Calculated properties

HSE run on hexagonal Zn4Al3 [P63/m, No. 176], neutral V_{Zn} (next to 3 Al and 9 Zn), supercell size: 28 atoms, chemical potential limit: Al-rich (remark: doubtful: it includes the strain energy of another functional's geometry) finished: formation enthalpy = 0.14 eV
r²SCAN run on tetragonal CdZn2O3 [I4/mmm, No. 139] finished: formation energy per atom = -1.37 eV atom⁻¹
MACE-MPA-0 (machine-learned potential) run on cubic Cs2TcBr6 [Fm-3m, No. 225] finished: average volume per atom = 37.5 Å³/atom
BEEF-vdW run on monoclinic Mo2Ta3NbAl2C6 [Pm, No. 6] (remark: doubtful: it includes the strain energy of another functional's geometry) finished: mixing energy relative to MoNb2AlC3 and MoTa2AlC3 in the R3m structure = -5.384 meV per atom
HSE run on Ca4In8O15N [P1] (remark: doubtful) finished: calculated largest energy gap near the Fermi level = 1.940 eV
r²SCAN run on Co2AsTe2, Sn substituting for As in a sheet, 1 in 7 (remark: doubtful) finished: E_vac − EF = 4.86 eV
HSE run on triclinic Y6Ge2SbSe3 [P-1, No. 2], neutral Sb_{Y} (next to 1 Ge, 2 Sb and 3 Se), relative to the pure elements, supercell of 36 atoms (remark: doubtful: it includes the strain energy of another functional's geometry) finished: formation enthalpy = 3.43 eV
mBEEF run on trigonal In8P4As3Sb [P3m1, No. 156], Ge_{As} (site 3 of 3), 1 in every 9 substituted finished: calculated E_gap (HOMO-LUMO) = 0.000 eV
rev-vdW-DF2 run on 1T-PtS2 finished: cell length a = 3.579 Å; vs expt.: a = 3.544, c = 5.029 Å (CdI2 type)
EV93 run on Cs5F4Cl [C2/m], (110) surface, 8.1 Å film finished: conduction band minimum below the vacuum level = 1.19 eV
r²SCAN+rVV10 run on InP, (110) film, about 10 Å thick finished: conduction band minimum below the vacuum level = 4.13 eV
PET-OMat-S (machine-learned potential) run on monoclinic La3Au3Al5Ga [Cm, No. 8] finished: bulk elastic modulus = 69 GPa
r²SCAN run on tetragonal Mn2CoNi5 [P4/mmm, No. 123], Mo_{Mn} (next to 12 Ni), 1 in every 8 substituted finished: substitution energy = 1.04 eV
GGA-PBEsol run on monoclinic NaMnO4 [P21/c, No. 14], neutral V_{Na}, relative to the pure elements, supercell of 24 atoms finished: formation enthalpy = 5.37 eV
r²SCAN+rVV10 run on tetragonal Ta4CoP(101) [P4/mcc, No. 124], 5.7 Å thick finished: density of states within about 0.2 eV of the Fermi energy = 0.794 states/eV per atom
GGA-PBEsol run on monoclinic K2Li2ThS4(010) [C2/m, No. 12], 8.2 Å thick finished: IP = 4.25 eV